1. Al(C2H5)3Cl adsorbed on the Al/Co-terminated CoAl(110) surface: rev-vdW-DF2 nearest surface Co distance from adsorbate Al 2.44 Å, nearest-neighbor distance from adsorbate Al to surface Al 2.82 Å, nearest surface Co distance from adsorbate C 2.14 Å, nearest surface Co distance from adsorbate H 1.76 Å, nearest surface Al distance from adsorbate C 2.52 Å, nearest surface Al distance from adsorbate Cl 2.60 Å